r2SCAN on HSE06 geometries predicts that Fe at the Si position in 4H-SiC in P63mc (4H polytype, charge +1, spin 3/2, on the hexagonal site of Si, about C3v symmetry, nucleus: C with 3 Si at 1.87 to 1.88 Å and 1 Fe at 1.94 Å, 1.94 Å from the atom with the most spin) (remark: the ground state is unsure; in a test radical the isotropic part was over 25% off the all-electron value) has a carbon-13 contact hyperfine coupling of 15.3 MHz and a ¹³C anisotropic hyperfine parameter b (A∥ = a + 2b) of 6.02 MHz.